Simulation summary

Q: What does r²SCAN+rVV10 give for the etch step (*O)2SiF2 + H2O(g) → (*O)SiF2(OH) + *OH (H2O breaking the Si-O back bond; once the site has reacted with 2 HF) on bare α-quartz SiO2(0001), closed by siloxane bridges (lateral cell area of 1.44 nm²) (remark: not checked against measurements)?
A: The ΔE_ads before reaction (negative if bound) is -0.35 eV, the reaction energy referenced to the separated reactants is -0.21 eV and the reaction energy ΔE = E(product) − E(separated reactants), most favorable site found is -0.34 eV.